First-principles data

Calculations on an isolated sheet of BiSbTe$_{2}$Se with revPBE+D3(BJ) (remark: doubtful: it includes the strain energy of another functional's geometry) yield a mixing energy relative to isostructural BiSbTe$_{3}$ and BiSbSe$_{3}$ sheets of 15.32 meV per atom. With LAK, we obtain for an isolated sheet of Bi$_{2}$Sb$_{2}$TeSe$_{5}$ (remark: doubtful: it includes the strain energy of another functional's geometry) a mixing energy relative to isostructural BiSbTe$_{3}$ and BiSbSe$_{3}$ sheets of 25.23 meV per atom.